Compound	Space group	Functional	Remark	Result
Ge₂RuO₆	#162	r2SCAN	-	volume 9.7 Å³/atom
Hg₂ZnS₃	#9	r2SCAN+rVV10	-	magnetic moment 0.00 μB/atom
ScAlNb₂Te₆	#156	r2SCAN+rVV10	the magnetic order is undecided	largest atomic moment 0.49 μB; magnetisation 0.02 T; size of the spin polarisation at Fermi level 69 %; lead of parallel spins over the best other order 0.0 meV per magnetic atom
BiIn₃Te₆	#166	r2SCAN+rVV10	-	volume 31.8 Å³/atom
Cs3K2GeO3(NH)(NH2)	Pc	r2SCAN	-	density 3.44 g/cm³; cohesive energy 3.36 eV/atom
IrBiSb	#14	r2SCAN	-	volume 23.7 Å³/atom
Sr₂Zn₂SiN₄	#68	r2SCAN	-	volume 13.3 Å³/atom
MoCoPd₃P₅	#129	r2SCAN+rVV10	-	computed band gap 0.00 eV